rev-vdW-DF2//r2SCAN+rVV10 gives the reaction Ru(tmm)(CO)3 → C7H5O3Ru* + H* (by C-H scission; Ru(tmm)(CO)3 = tricarbonyl(trimethylenemethane)ruthenium) at a full inhibitor layer of thiophene (bound by thiophene → C4H4S*; 2.5 per nm²), less one molecule per cell, on bare (0001) face of ruthenium (supercell area of 1.57 nm²) (remark: not checked against measurements; the top may be a constrained point on the way into the layer) an E_TS − E(separated reactants) of -0.28 eV and a transition-state destabilization by the inhibitor (positive if raised), inhibited minus uninhibited surface at their respective best sites of 2.75 eV.
r2SCAN+rVV10 gives vacancy-compensated La-doped ZrO2 (monoclinic, P21/c) with 6.25% La on cation sites and 1.56% vacancies on O sites (in-plane lattice fixed to the polar phase's (111) plane at +3% biaxial strain, most stable orientation of this phase, one Zr30La2O63 special quasirandom structure) a theoretical density of 5.956 g/cm3 and an effective infrared-active mode frequency of 320 1/cm.
LDA gives Al,Ta co-doped antipolar orthorhombic Pbca Hf0.5Zr0.5O2 with 12.5% Al and 12.5% Ta on the cation sites (fully relaxed, single Hf12Zr12Al4Ta4O64 SQS) (remark: not checked against measurements) an energy referenced to the polar Pca21 structure of 11.2 meV per formula unit.
B2GP-PLYP-D3(BJ)//ωB97X-D3(BJ) predicts that gaseous Zn(MeCp)⁺ (singlet, cation of: (methylcyclopentadienyl)zinc) has a relative electronic energy of the triplet (singlet = 0) of 0.32 eV.